Computed values

DD-PBE0 on HSE06 geometries gives N on C's site next to S on C's site in C [Fd-3m] (charge 0, spin 1/2, about Cs symmetry, nucleus: C with 4 C at 1.51 to 1.55 Å, 3.95 Å from the atom with the most spin) (remark: this charge is never the stable one) a ¹³C isotropic hyperfine parameter a_iso of 36.6 MHz, an axial component b of the carbon-13 hyperfine tensor (A∥ = a + 2b) of 1.12 MHz and a site spin magnetisation (Voronoi-cell integration) of 0.014 electrons.
DD-PBE0 on HSE06 geometries predicts that a substitutional technetium impurity at the silicon site in alpha-quartz SiO2 [P3_221] (charge -1, spin 2, about C2 symmetry, nucleus: O with 2 Si at 1.61 to 1.63 Å, 4.24 Å from the atom with the most spin, mean of 2 alike) has a ¹⁷O isotropic hyperfine coupling constant of -0.54 MHz, a ¹⁷O dipolar hyperfine coupling T (A∥ = a_iso + 2T) of -0.29 MHz, a quadrupolar coupling constant χ of oxygen-17 of -4.83 MHz and a site spin magnetisation (Voronoi-cell integration) of 0.004 electrons.
r2SCAN-D4//ωB97X-D3(BJ) predicts that the gas-phase dissociative electron attachment e⁻ + MgH(NEt2) → MgH + NEt2⁻ (remark: not checked against measurements) has an E_th (thermochemical, 0 K) of 2.19 eV.
PBE0-D3(BJ) on r2SCAN+rVV10 geometries gives the reaction Si-O + H2 → Si-H + H-O of one molecule with one Si-O bond in MgSiO3 (amorphous) (local environment of one typical 1.63 Å bond: 4 O around the attacked Si, 1 Si and 2 Mg around the leaving O, whose remaining bonds make 117° and 125° with that bond) (remark: a learned potential made the glass) a calculated zone-centre energy gap of the cell prior to the molecule's arrival of 6.43 eV, a calculated supercell band gap at Γ with the unreacted molecule nearby of 6.46 eV and a calculated zone-centre energy gap of the cell at the product geometry of 6.57 eV.
DFT-r2SCAN gives a Ga atom (bonded to 4 O; 3.32 Å from the defect) at interstitial H (charge +1; as a hydroxyl; nearest metals Ga at 2.3 Å, In at 2.7 Å, Ga at 3.1 Å, In at 3.3 Å and Ga at 3.3 Å) in amorphous In-Ga mixed oxide with a molar In-to-Ga ratio of 1:2 (remark: not checked against measurements; a learned potential made the glass; without the cell's charged background, about 0.2 eV higher per unit of positive charge; with the core hole its sign may differ) a Ga 1s XPS binding energy shift (initial-state approximation) referenced to the mean of all Ga sites in the defect-free film of -0.04 eV and a ΔE_B(Ga 1s, initial state) with respect to the same site in the defect-free cell of 0.06 eV.
r2SCAN-D4//ωB97X-D3(BJ) predicts that the gas-phase dissociative electron attachment e⁻ + Fe(iPr-amd)2 → Fe(iPr-amd)⁻ + iPr-amd (iPr-amd: N,N'-diisopropylacetamidinato) (remark: not checked against measurements) has an E_th (thermochemical, 0 K) of 3.59 eV.
a mean-field microkinetic model on r2SCAN+rVV10//rev-vdW-DF2 (worse than guessing on published processes) predicts that thermal atomic layer deposition of RhAl on the Al/Rh-terminated RhAl(110) surface with Rh(CH2CHCH2)3 followed by Al(N(CH3)2)3 and finally H2 (doses: 10 Pa for 2 s then 100 Pa for 10 s then 100 Pa for 10 s, with 5 s purges) (remark: this model missed its lab check; the model has no sink for the precursor's carbon, so any that stays limits growth; no growth of RhAl, with solid AlN favoured; that may be false, as this functional puts deposition too far uphill; not yet steady) has a net Al GPC at 200 °C of 0.37 atoms/nm².
DFT-r2SCAN gives chlorine in an interstitial position in RhSi [Pnma] (a further low-energy defect structure, host Si dislodged to an off-lattice position by Cl taking its site, 6 Rh and 1 Si around the Cl atom, which lies 0.48 Å from the closest ideal Si site) a smallest ħω of the three localized Cl modes in a rigid host lattice of 27 meV, a Cl LVM energy (middle of 3 modes, fixed host) of 36 meV and a highest vibrational mode energy ħω of Cl (host atoms fixed) of 42 meV.